compound; space group; system; functional; remark; result; experiment
Al3GaN3P; Cm; -; PET-MAD-S 1.6 (machine-learned potential); -; atomic volume 12.7 Å3/atom; -
Cu2Se; C2/m; on the lattice of Cu2Te; PBEsol+D3(BJ); -; calculated energy gap 0.00 eV; unstrained Cu2Se (phase not stated): band gap 1.2 eV
TiPdGe; P-62m; +1% uniaxial strain along [11-20]; r2SCAN; -; calculated energy gap 0.00 eV; -
WC-type TaC; P-6m2; +3.38% shear strain between [11-20] and [1-100]; LDA; -; calculated energy gap 0.00 eV; -
Zr3CoNi2Ga3; P-62m; lattice parameters set to Zr3CoNi2Al3 values; PBEsol; -; mean density of states in a window of roughly ±0.2 eV centred on E_F 0.699 states/eV per atom; -
Hf2TiS6; C2/m; -; rVV10; -; atomic volume 21.7 Å3/atom; -
InAlPAs; Pmm2; +1.5% uniaxial strain along [001], other dimensions held; PBEsol; -; "E_strain 1.629 meV per atom; longitudinal stress in uniaxial tension (+) or compression (−) 1.443 GPa"; -
Sr2CAs2ClBr; Cm; -1% uniaxial strain along [010]; r2SCAN; -; "E_strain 0.180 meV per atom; longitudinal stress in uniaxial tension (+) or compression (−) -0.196 GPa"; -
Nb11Cu; Immm; -; r2SCAN; -; atomic volume 17.5 Å3/atom; -
Li2Ga2SeSTe2; P1; -; rev-vdW-DF2; -; CBM effective mass 0.22 m_0; -
HfIn; P21/m; on the lattice of NbIn; r2SCAN; -; "EPC constant λ 0.631; electron mean free path at 300 K 3.285 nm"; -
NbNi2Al3; P4/mmm; -; PET-OMat-S (machine-learned potential); without LO-TO splitting; ω_max(Γ) 346 cm-1; -